DFT results

## gas-phase reaction CoCp(C2H4)2 → Co(C2H4)2 + Cp
CCSD(T)//PBE0-D3(BJ) results
remark: not checked against measurements; a large T1 diagnostic; the program warned about an electronic state
BDE at 298 K: 345.7 kJ mol⁻¹

## ZnInGaO4 (indium gallium zinc oxide) (space group R3m, no. 160), Y-on-Ga substitution (YGa), ordered cell, neutral defect
r2SCAN + T-matrix results
remark: not checked against measurements; the real, disordered material conducts heat much less well
resonant frequency of phonon–defect scattering: 2.5 THz

## tetragonal (P42/nmc) ZrO2, clamped to the polar phase's (111) plane at +3% biaxial strain, in its own lowest orientation
DFT (PBEsol) results
remark: not checked against measurements; the tetragonal cell is distorted, and is tetragonal only on average; the atoms moved further after the cell was relaxed, which leaves some stress
pseudocubic lattice parameter, shortest axis: 5.122 Å
pseudocubic lattice parameter bpc, with apc ≤ bpc ≤ cpc: 5.123 Å
pseudocubic long-axis length: 5.253 Å

## otherwise H-passivated Si(001)-(2×1) surface, loss peak (mostly the Ge-H stretch of GeH2 bonded to two Si) in the infrared difference spectrum (after less before, reacting groups only, field normal to the surface, 20 cm-1 line width) of the step Cl* + H* → HCl(g) (with one atom from each of two neighbouring top atoms that aren't dimerised (GeH-Cl and GeH-H); each site atom also has an outer H), supercell cross-section 2.4 nm²
r2SCAN+rVV10 results
remark: not checked against measurements; this method's intensities are noisy on Si and Ge, and weak ones by twofold or more; the product may have lower forms
IIR lost per cell (one line of equal height): 2.6 km/mol